{"compound": "Na3Ba2SrAsSb2", "space_group": "Amm2", "method": "PET-MAD-S 1.6 (machine-learned potential)", "G_VRH [GPa]": 20.98, "Hill-averaged Young's modulus [GPa]": 50.79, "frequency of the highest optical mode at Γ in the computed cell [1/cm]": 189.4, "energy of mixing ΔE_mix (reference states: Na3Ba3AsSb2 and Na3Sr3AsSb2, both in space group P-62m) [meV atom⁻¹]": 0.815, "ν_H": 0.210, "longitudinal sound speed in the polycrystalline material [km s⁻¹]": 3.675}
{"compound": "CuCdGaS3", "space_group": "Cm", "method": "PET-OMat-S (machine-learned potential)", "G_VRH [GPa]": 26.20, "Hill-averaged Young's modulus [GPa]": 69.08, "ν_H": 0.318, "longitudinal sound speed in the polycrystalline material [km s⁻¹]": 4.701, "v_t (polycrystal) [km s⁻¹]": 2.426, "Debye temperature from elastic constants [K]": 291.9}
{"compound": "Zr4Co3NiGe4", "space_group": "I-42m", "method": "SevenNet-0 (machine-learned potential)", "G_VRH [GPa]": 38.06, "Hill-averaged Young's modulus [GPa]": 105.1, "frequency of the highest optical mode at Γ in the computed cell [1/cm]": 234.8, "energy of mixing ΔE_mix (reference states: ZrCoGe and ZrNiGe, both in space group P4/nmm) [meV atom⁻¹]": 2.618, "ν_H": 0.381, "longitudinal sound speed in the polycrystalline material [km s⁻¹]": 5.044}
{"compound": "ordered Cd0.8Zn0.2Se0.4Te0.6", "space_group": "R3m", "method": "Stillinger-Weber (force field)", "G_VRH [GPa]": 24.20, "Hill-averaged Young's modulus [GPa]": 62.40, "C11 [GPa]": 83.07, "C12 [GPa]": 33.05, "C13 [GPa]": 30.75, "C33 [GPa]": 88.66}
{"compound": "La2PdNiCu", "space_group": "P21/m", "method": "PET-OMat-S (machine-learned potential)", "G_VRH [GPa]": 13.68, "Hill-averaged Young's modulus [GPa]": 37.91, "ν_H": 0.385, "longitudinal sound speed in the polycrystalline material [km s⁻¹]": 3.084, "v_t (polycrystal) [km s⁻¹]": 1.333, "Debye temperature from elastic constants [K]": 160.4}
{"compound": "K2RbAg3O6", "space_group": "P2/m", "method": "SevenNet-l3i5 (machine-learned potential)", "G_VRH [GPa]": 15.93, "Hill-averaged Young's modulus [GPa]": 42.01, "frequency of the highest optical mode at Γ in the computed cell [1/cm]": 520.0, "energy of mixing ΔE_mix (reference states: RbAgO2 and KAgO2, both in space group Pmmm) [meV atom⁻¹]": 1.402, "ν_H": 0.318, "longitudinal sound speed in the polycrystalline material [km s⁻¹]": 3.619}
{"compound": "TiPd7", "space_group": "I4/mmm", "method": "MEAM (force field)", "G_VRH [GPa]": 49.57, "Hill-averaged Young's modulus [GPa]": 136.7, "C11 [GPa]": 224.6, "C12 [GPa]": 175.2, "C13 [GPa]": 167.0, "C33 [GPa]": 229.1}
{"compound": "Zr2TaGe2", "space_group": "P4/mbm", "method": "PET-OMat-S (machine-learned potential)", "G_VRH [GPa]": 77.78, "Hill-averaged Young's modulus [GPa]": 197.5, "C11 [GPa]": 242.6, "C12 [GPa]": 105.9, "C13 [GPa]": 99.48, "C33 [GPa]": 199.1}
{"compound": "Ta2W3", "space_group": "P4/mmm", "experiment": "Ta0.4W0.6 (alloy, Im-3m): Young's modulus = 290 GPa (polycrystal, powder metallurgy, read from smoothed curve)", "method": "EAM (force field)", "G_VRH [GPa]": 113.4, "Hill-averaged Young's modulus [GPa]": 296.3, "C11 [GPa]": 381.9, "C12 [GPa]": 191.1, "C13 [GPa]": 192.2, "C33 [GPa]": 381.4}
{"compound": "SrPt2In2", "space_group": "C2/m", "method": "MACE-MPA-0 (machine-learned potential)", "G_VRH [GPa]": 24.29, "Hill-averaged Young's modulus [GPa]": 63.79, "ν_H": 0.313, "longitudinal sound speed in the polycrystalline material [km s⁻¹]": 3.071, "v_t (polycrystal) [km s⁻¹]": 1.601, "Debye temperature from elastic constants [K]": 182.9}
{"compound": "ordered Bi3Sb2Se0.5S0.5", "space_group": "C2/m", "method": "PET-OMat-S (machine-learned potential)", "G_VRH [GPa]": 16.04, "Hill-averaged Young's modulus [GPa]": 43.88, "frequency of the highest optical mode at Γ in the computed cell [1/cm]": 159.0, "ν_H": 0.368, "longitudinal sound speed in the polycrystalline material [km s⁻¹]": 3.046, "v_t (polycrystal) [km s⁻¹]": 1.392}
{"compound": "Ti5Pt5Ge2Si3", "space_group": "Imm2", "method": "SevenNet-l3i5 (machine-learned potential)", "G_VRH [GPa]": 41.05, "Hill-averaged Young's modulus [GPa]": 113.0, "ν_H": 0.377}
{"compound": "ordered ScZr0.25Ti0.75Co2", "space_group": "Pm-3m", "method": "SevenNet-0 (machine-learned potential)", "G_VRH [GPa]": 24.26, "Hill-averaged Young's modulus [GPa]": 68.82, "frequency of the highest optical mode at Γ in the computed cell [1/cm]": 240.5, "energy of mixing ΔE_mix (reference states: ScTiCo2 and ScZrCo2, both in space group Fm-3m) [meV atom⁻¹]": 9.219, "ν_H": 0.419, "longitudinal sound speed in the polycrystalline material [km s⁻¹]": 5.260}
{"compound": "Bi3SbS2Te4", "space_group": "Pm", "method": "rVV10", "G_VRH [GPa]": 17.80, "Hill-averaged Young's modulus [GPa]": 44.80, "ν_H": 0.258}
{"compound": "Ta4VPd", "space_group": "Amm2", "method": "MACE-MPA-0 (machine-learned potential)", "G_VRH [GPa]": 56.02, "Hill-averaged Young's modulus [GPa]": 153.4, "frequency of the highest optical mode at Γ in the computed cell [1/cm]": 192.9, "energy of mixing ΔE_mix (reference states: V5Pd and Ta5Pd, both in space group Cmmm) [meV atom⁻¹]": 12.17, "ν_H": 0.369, "longitudinal sound speed in the polycrystalline material [km s⁻¹]": 4.332}
{"compound": "PbGeSe2", "space_group": "Cm", "method": "r2SCAN+rVV10", "G_VRH [GPa]": 15.63, "Hill-averaged Young's modulus [GPa]": 39.56, "energy of mixing ΔE_mix (reference states: GeSe and PbSe, both in space group R-3m) [meV atom⁻¹]": 44.47, "ν_H": 0.266}
{"compound": "Ta3Ti2V2C7", "space_group": "R-3m", "method": "PET-OMAD-S (machine-learned potential)", "G_VRH [GPa]": 171.5, "Hill-averaged Young's modulus [GPa]": 427.2, "C11 [GPa]": 502.3, "C12 [GPa]": 157.4, "C13 [GPa]": 185.6, "C33 [GPa]": 459.2}
{"compound": "CaMgLaAg", "space_group": "P4mm", "method": "PET-MAD-S 1.6 (machine-learned potential)", "G_VRH [GPa]": 13.95, "Hill-averaged Young's modulus [GPa]": 36.78, "C11 [GPa]": 42.91, "C12 [GPa]": 25.53, "C13 [GPa]": 31.35, "C33 [GPa]": 42.77}
{"compound": "HfTaNb2Ni4Si8", "space_group": "I4mm", "method": "MACE-MPA-0 (machine-learned potential)", "G_VRH [GPa]": 97.29, "Hill-averaged Young's modulus [GPa]": 244.7, "frequency of the highest optical mode at Γ in the computed cell [1/cm]": 383.2, "energy of mixing ΔE_mix (reference states: HfNbNi2Si4 and TaNbNi2Si4, both in space group P4mm) [meV atom⁻¹]": -1.050, "ν_H": 0.257, "longitudinal sound speed in the polycrystalline material [km s⁻¹]": 6.370}
{"compound": "HgZn3STe3", "space_group": "Amm2", "method": "PBEsol", "G_VRH [GPa]": 21.92, "Hill-averaged Young's modulus [GPa]": 57.69, "ν_H": 0.316, "longitudinal sound speed in the polycrystalline material [km s⁻¹]": 3.623, "v_t (polycrystal) [km s⁻¹]": 1.879, "Debye temperature from elastic constants [K]": 208.3}
{"compound": "Ta2NbWC4", "space_group": "R3m", "method": "PET-OMAD-S (machine-learned potential)", "G_VRH [GPa]": 148.2, "Hill-averaged Young's modulus [GPa]": 383.5, "C11 [GPa]": 496.9, "C12 [GPa]": 200.2, "C13 [GPa]": 236.0, "C33 [GPa]": 455.5}
{"compound": "Co2PdNi2", "space_group": "R-3m", "method": "EAM (force field)", "G_VRH [GPa]": 58.13, "Hill-averaged Young's modulus [GPa]": 155.8, "C11 [GPa]": 264.1, "C12 [GPa]": 124.8, "C13 [GPa]": 102.5, "C33 [GPa]": 276.4}
{"compound": "MnCo4Ru", "space_group": "Amm2", "method": "SevenNet-l3i5 (machine-learned potential)", "G_VRH [GPa]": 89.72, "Hill-averaged Young's modulus [GPa]": 209.6, "frequency of the highest optical mode at Γ in the computed cell [1/cm]": 302.1, "energy of mixing ΔE_mix (reference states: MnRu5 and MnCo5, both in space group Amm2) [meV atom⁻¹]": 48.52, "ν_H": 0.168, "longitudinal sound speed in the polycrystalline material [km s⁻¹]": 4.848}
{"compound": "Ag5F3Br2", "space_group": "C2/m", "method": "PBEsol", "G_VRH [GPa]": 4.57, "Hill-averaged Young's modulus [GPa]": 13.32, "ν_H": 0.458, "longitudinal sound speed in the polycrystalline material [km s⁻¹]": 2.853, "v_t (polycrystal) [km s⁻¹]": 0.797, "Debye temperature from elastic constants [K]": 104.4}
{"compound": "Ba3SrAg", "space_group": "Pm-3m", "method": "PET-MAD-S 1.6 (machine-learned potential)", "G_VRH [GPa]": 6.05, "Hill-averaged Young's modulus [GPa]": 14.90, "C11 [GPa]": 20.02, "C12 [GPa]": 3.92, "C44 [GPa]": 4.98, "ν_H": 0.233}
{"compound": "SrTa2O6", "space_group": "C2/m", "method": "r2SCAN", "G_VRH [GPa]": 52.01, "Hill-averaged Young's modulus [GPa]": 133.4, "ν_H": 0.282, "longitudinal sound speed in the polycrystalline material [km s⁻¹]": 5.018, "v_t (polycrystal) [km s⁻¹]": 2.764, "Debye temperature from elastic constants [K]": 373.7}
{"compound": "Pd2Ag2Zn", "space_group": "I4/mmm", "method": "PET-OMAD-S (machine-learned potential)", "G_VRH [GPa]": 50.30, "Hill-averaged Young's modulus [GPa]": 134.8, "C11 [GPa]": 197.5, "C12 [GPa]": 97.47, "C13 [GPa]": 126.8, "C33 [GPa]": 169.9}
{"compound": "ordered InAs0.2Sb0.8", "space_group": "Imm2", "method": "PBEsol", "G_VRH [GPa]": 21.40, "Hill-averaged Young's modulus [GPa]": 55.36, "ν_H": 0.294, "calculated Vickers hardness (empirical relation) [GPa]": 3.231, "longitudinal sound speed in the polycrystalline material [km s⁻¹]": 3.594, "v_t (polycrystal) [km s⁻¹]": 1.943}
{"compound": "Co3Ni5", "space_group": "P2/m", "method": "SevenNet-l3i5 (machine-learned potential)", "G_VRH [GPa]": 103.2, "Hill-averaged Young's modulus [GPa]": 266.8, "ν_H": 0.293, "longitudinal sound speed in the polycrystalline material [km s⁻¹]": 6.227, "v_t (polycrystal) [km s⁻¹]": 3.371, "Debye temperature from elastic constants [K]": 507.5}
{"compound": "CsRbHCl", "space_group": "R3m", "method": "PBEsol", "G_VRH [GPa]": 7.12, "Hill-averaged Young's modulus [GPa]": 17.92, "C11 [GPa]": 19.94, "C12 [GPa]": 7.24, "C13 [GPa]": 8.99}
{"compound": "ZrCo2P2", "space_group": "P-3m1", "method": "SevenNet-l3i5 (machine-learned potential)", "G_VRH [GPa]": 57.14, "Hill-averaged Young's modulus [GPa]": 154.3, "C11 [GPa]": 229.1, "C12 [GPa]": 124.3, "C13 [GPa]": 132.9, "C33 [GPa]": 333.5}
{"compound": "half-Heusler TiPtGe", "space_group": "F-43m", "method": "r2SCAN", "G_VRH [GPa]": 67.38, "Hill-averaged Young's modulus [GPa]": 178.2, "C11 [GPa]": 226.8, "C12 [GPa]": 137.4, "C44 [GPa]": 88.72, "ν_H": 0.322}